## CoPt6Ni5 (Immm, orthorhombic)
EAM (force field) results
Voigt–Reuss–Hill shear modulus: 58.07 GPa
E_VRH: 159.9 GPa
Poisson's ratio (Hill): 0.377
vL (polycrystal): 4.206 km s⁻¹
transverse wave speed cT in a polycrystalline solid: 1.867 km s⁻¹
θD^el: 269.2 K